MnAl2GeO6 (R3) / hybrid DFT (HSE06) / C44: 96.35 GPa / maximum spin magnetic moment on a single atom: 4.307 Bohr magnetons / Poisson's ratio (Hill): 0.282 / polycrystalline longitudinal elastic wave velocity vl: 8.682 km s⁻¹ / aggregate shear-wave velocity VS: 4.781 km s⁻¹ / elastic-constant Debye temperature TD: 754.0 K
Pb5STe2Se2 (Imm2) / GFN1-xTB (tight binding) / volume per atom: 27.2 Å³ per atom